{"formula": "low-density non-crystalline InGaZnO4 (mass density 5.24 g/cm³)", "case": "In atom (bonded to 5 O at 2.11 to 2.29 Å), melt-quench model no. 1, without defects", "xc": "r²SCAN", "remark": "such values missed their lab check, which had only other elements; a learned potential made the glass", "C_Q(¹¹⁵In) [MHz]": 359, "asymmetry ηQ of the quadrupole coupling tensor": 0.29}